Computed values

1. Ir in #225, (111) cleavage with Sc replacing Ir atoms at the fracture plane, scandium sheet concentration 3.91/nm², equivalent to 1 in every 4 primitive planar cells, neutral supercell, split at an interlayer distance of 2.22 Å: RPBE on rescaled r2SCAN geometries (remark: not checked against measurements) change in the rigid work of separation per Sc atom (from the pure crystal's) 0.07 eV, peak traction (in rigid separation, estimated at r2SCAN's peak opening) 35.1 GPa, relative change in the peak traction (from the pure crystal's, estimated at r2SCAN's peak opening) -5.9 %